First-principles data

Fe2AlGe (space group P4/mmm, tetragonal) was studied in DFT (r2SCAN), where its DOS within ~0.4 eV of EF equals 0.769 states/eV per atom, its spin polarization near the Fermi level equals -30.14 %, its maximum local spin moment equals 0.177 μB and its excess enthalpy over a mechanical mixture of Pm-3m FeAl and Pm-3m FeGe equals -71.74 meV/atom.